First-principles data

| formula | space group | system | theory | remark | substitutional energy [eV] |
|---|---|---|---|---|---|
| Hf3N4Ta | Pmm2 | Zr(Hf) defect (site 2 of 3), substituted fraction x = 1/12 | PET-OMat-S (machine-learned potential) | - | 0.0 |
| CoO2 | - | Pd(Co) defect in a sheet, substituted fraction x = 1/12 | BEEF-vdW | doubtful: it includes the strain energy of another functional's geometry | 1.5 |
| K2O3Ti | Cmcm | vanadium on the titanium site, substituted fraction x = 1/6 | r2SCAN | - | 1.9 |
| SSe2Te2Zn5 | I-4m2 | Au(Zn) defect (next to 4 Te), substituted fraction x = 1/15 | r2SCAN+D3(BJ)-ATM | - | 1.6 |
| Mg2LaTaN4 | Pmn21 | P substituting for N (site 1 of 3), 1 in 16 | LAK | doubtful: it includes the strain energy of another functional's geometry | 1.2 |
| HfN2Zr | P-6m2 | Pb(Hf) defect, substituted fraction x = 1/9 | SevenNet-l3i5 (machine-learned potential) | - | 6.9 |
| antiperovskite InNNi3 | - | Sc(In) defect, substituted fraction x = 1/8 | SCAN+rVV10 | doubtful: it includes the strain energy of another functional's geometry | -1.0 |
| BMg3N3 | P4/mmm | Sn(B) defect, substituted fraction x = 1/4 | PBEsol | - | 5.5 |
| CdHgTe2 | P3m1 | Bi(Te) defect (site 4 of 6), substituted fraction x = 1/24 | r2SCAN+D3(BJ) | - | 1.2 |
| Bi2NaO6Sc | R3 | Te(Bi) defect (site 1 of 2), substituted fraction x = 1/8 | BEEF-vdW | - | -0.5 |
| Sr2RuCo3Ge4 | C222 | Al substituting for Ge (next to 4 Co), 1 in 12 | HSE06 | doubtful: it includes the strain energy of another functional's geometry | 0.5 |
| AgAlSe2 | P-4m2 | Pb(Ag) defect, substituted fraction x = 1/8 | LDA | doubtful: it includes the strain energy of another functional's geometry | 1.5 |